Calculated properties

atomic Br adsorbed on Ir(111), with a quarter layer of O in fcc hollows (2×2), surface concentration 0.98E14 cm-2
functional: rev-vdW-DF2
min. d(Br–Ir), adsorbate Br to surface Ir: 2.44 angstrom